Simulation summary

monoclinic V<sub>5</sub>S<sub>8</sub> (pentavanadium octasulfide) (C2/m), point defect Nb<sub>V</sub> (site 3 of 3), 1/10 substitution by optB88-vdW → density of states within about 0.4 eV of the Fermi level 0.636 states/eV per atom, spin polarisation near the Fermi level 19.01 %, net spin moment of the cell 2.72 μB, largest spin moment on one atom 1.505 μB
monoclinic Bi<sub>3</sub>InSe<sub>6</sub> (P2<sub>1</sub>/m), point defect Br<sub>Se</sub> (site 2 of 6), 1/24 substitution by r²SCAN (remark: doubtful) → substitution energy -0.40 eV
orthorhombic NbRhNi(100) surface (Amm2), 5.8 Å thick by r²SCAN → density of states within about 0.2 eV of the Fermi level 0.645 states/eV per atom
rhombohedral Sc<sub>2</sub>BiTe (R3m), neutral point defect V<sub>Te</sub>, periodic cell with 28 atoms by HSE03 → density of states within about 0.4 eV of the Fermi level 0.591 states/eV per atom
triclinic Pb<sub>3</sub>SnSe<sub>2</sub>Te<sub>2</sub> (P1), point defect As<sub>Te</sub> (next to 4 Pb and 2 Sn), 1/8 substitution by r²SCAN (remark: doubtful: it includes the strain energy of another functional's geometry) → substitution energy 1.03 eV
trigonal Hf<sub>2</sub>VC<sub>3</sub>(10-10) surface (P-3m1), 10.9 Å thick by GGA-PBEsol → surface energy 3.17 J/m2
Zr2TiSn2Se10 (P3m1), neutral Zr-on-Sn antisite (site 1 of 2), 45-atom cell by r2SCAN+D3(BJ) → mean outward shift of the defect site's first shell of neighbours 0.009 Å, largest shift of a host atom 0.072 Å
rhombohedral Nb<sub>2</sub>WMo<sub>4</sub> (R3m) by r2SCAN+rVV10 → density of states within about 0.4 eV of the Fermi level 0.482 states/eV per atom
L12 TaRh<sub>3</sub>(111) surface (Pm-3m), 4.4 Å thick by PBEsol+DMFT → calculated band gap 0.00 eV
hexagonal InSn (P-6m2), point defect Pb<sub>In</sub>, 1/18 substitution by r²SCAN (remark: doubtful) → density of states within about 0.4 eV of the Fermi level 0.464 states/eV per atom
cubic TiMo<sub>3</sub> (Fm-3m) by WC → calculated band gap 0.00 eV
tetragonal YbRu<sub>2</sub>Si<sub>2</sub>(100) surface (I4/mmm), 8.3 Å thick by r²SCAN → surface energy 2.22 J/m2